Simulation summary

Calculations on a perovskite-type SrTiO3/CaZrO3 superlattice with (111) interfaces (3:1 cation layers per repeat, no external stress) with LDA (remark: not checked against measurements) yield a relative energy ΔE referenced to 0.75 perovskite SrTiO3 and 0.25 perovskite CaZrO3 of 107.1 meV per formula unit.